Calculated properties

Within r²SCAN+D3(BJ), AuBi [Pmma, No. 51] is found to have a volume of 24 Å³ per atom.

Ta3W2Mo3 [Pmmm] (+1% biaxial strain in the (001) plane) was studied in EAM (force field), where its volume equals 17 Å³ per atom.

Au7In2Ga2 [C2/m] (-1% biaxial strain in the (001) plane) was studied in PET-OMAD-S (machine-learned potential), where its volume equals 19 Å³ per atom.

Cs₂CuAuCl₆ [I4/mmm, No. 139] was studied in HSE, where its volume equals 31 Å³ per atom.

CoPt₄ [R3̄m, No. 166] (moments aligned in the same direction) was studied in SOGGA, where its volume equals 14 Å³ per atom.

Within r²SCAN, wurtzite SnC is found to have a volume of 16 Å³ per atom.

Ta₄V₃W [P4/mmm, No. 123] was studied in GGA-PBEsol, where its volume equals 16 Å³ per atom.

LaNb₂Al₄ [I4/mmm, No. 139] was studied in GGA-PBEsol, where its volume equals 19 Å³ per atom.

Within HSE12s, Fe2Co3PtNi2 [Pmm2] (remark: doubtful: the cell isn't fully relaxed) is found to have a volume of 13 Å³ per atom.

Within GGA-PBEsol, Fe₈Zn [I4/mmm, No. 139] is found to have a volume of 11 Å³ per atom.

Within r²SCAN, TaW₅Cr [Fmm2, No. 42] is found to have a volume of 16 Å³ per atom.

Within GGA-PBEsol, Al₆N₃P₂As [Pmm2, No. 25] (pressurized to 16 GPa) is found to have a volume of 11 Å³ per atom.

Ti₅Mo₄ [P3̄m1, No. 164] (under biaxial strain of -2.4% in the (101̄0) plane) was studied in GGA-PBEsol, where its volume equals 15 Å³ per atom.

Within GGA-PBEsol, YN₂ [Fm3̄m, No. 225] is found to have a volume of 13 Å³ per atom.

ZnIrBr6 [P-3] was studied in GGA-PBEsol, where its volume equals 26 Å³ per atom.

CuBi [Pmma, No. 51] was studied in r²SCAN+D3(BJ), where its volume equals 21 Å³ per atom.

Ca₂Li₅Al₂ [P4/mmm, No. 123] was studied in optPBE-vdW, where its volume equals 23 Å³ per atom.

Within PET-OMat-S (machine-learned potential), VCo₄Ga₃ [P4/mmm, No. 123] is found to have a volume of 12 Å³ per atom.

MgAuSb [P6₃mc, No. 186] was studied in OFR2, where its volume equals 22 Å³ per atom.

CrAl₃ [I4/mmm, No. 139] was studied in GGA-PBEsol (remark: not the ground state), where its volume equals 14 Å³ per atom.

Within GGA-PBEsol, CaY₂Pt₃ [P4/mmm, No. 123] is found to have a volume of 21 Å³ per atom.

Sr2RhCoSi2 [P-4m2] (+1.2% biaxial strain in the (001) plane) was studied in r²SCAN, where its volume equals 24 Å³ per atom.

Within PET-OMat-S (machine-learned potential), Co₄PtNi [P6̄m2, No. 187] is found to have a volume of 12 Å³ per atom.

Within PET-OMAD-S (machine-learned potential), Cu₆Hf₂TaAs₆ [P3̄1m, No. 162] is found to have a volume of 16 Å³ per atom.